First-principles data

* Na<sub>2</sub>AlWO<sub>5</sub>F [Imma, #74]: HSE06 computed smallest valence-to-conduction band separation at the same k-point 4.44 eV
* Ti2Ru3O10 [Cmmm]: r2SCAN net magnetic moment μ 0.0 Bohr magnetons per atom
* CaSi<sub>4</sub>O<sub>9</sub> [P2<sub>1</sub>/c, #14]: HSE06 computed smallest valence-to-conduction band separation at the same k-point 6.62 eV
* LiMnPt2 [I4/mmm]: r2SCAN ΔH<sub>f</sub> -0.7 eV/atom
* BiMg3Al5Te9 [P1], gap: HSE06, wavelength: 589, thickness: 500: r2SCAN with spin-orbit coupling, by independent particles and with the shift to HSE06's gap, at long wavelengths zero-frequency IPA refractive index n(0) including spin–orbit interaction 2.67, independent-particle birefringence in the long-wavelength limit including SOC 0.021
* BiCu<sub>2</sub>SbSe<sub>4</sub> [Pmn2<sub>1</sub>, #31]: r2SCAN+D4 ρ<sub>calc</sub> 6.67 g cm⁻³, energy relative to the most stable decomposition products 13 meV per atom
* SrIrTlH<sub>6</sub>(110) surface [F-43m, #216]: r2SCAN valence band maximum below the vacuum level 4.3 eV
* KTh<sub>2</sub>(AsO<sub>4</sub>)<sub>3</sub> [C2/c, #15]: r2SCAN ρ<sub>calc</sub> 5.82 g cm⁻³, energy relative to the most stable decomposition products -39 meV per atom, E<sub>coh</sub> 5.53 eV/atom
* Y<sub>2</sub>PdGa [P2<sub>1</sub>/m, #11]: r2SCAN ρ<sub>calc</sub> 6.38 g cm⁻³, energy relative to the most stable decomposition products 44 meV per atom, E<sub>coh</sub> 4.60 eV/atom, electronic DOS g(E<sub>F</sub>) 0.60 per eV per atom
* Si<sub>5</sub>O<sub>4</sub>Se<sub>6</sub> [C222<sub>1</sub>, #20]: r2SCAN net magnetic moment μ 0.0 Bohr magnetons per atom
* BaAg<sub>2</sub>GeS<sub>4</sub>(10-12) surface [P3<sub>1</sub>21, #152]: r2SCAN+rVV10 γ<sub>surf</sub> 0.6 J m⁻²
* Sr<sub>4</sub>ON [P2/m, #10]: r2SCAN B<sub>0</sub> 36 GPa
* Yb<sub>4</sub>ZrN<sub>4</sub>(101) surface [C2/m, #12]: r2SCAN work function 2.5 eV
* BiIrS [P213]: G0W0 from r2SCAN (with r2SCAN's spin-orbit coupling added) computed G0W0+SOC direct–fundamental gap difference 0.29 eV
* CsTi<sub>2</sub>As<sub>2</sub>O [Amm2, #38]: r2SCAN average volume per atom 24 Å3/atom
* BeSi<sub>2</sub>CN<sub>2</sub> [I-4m2, #119]: HSE06 computed bandgap 3.2 eV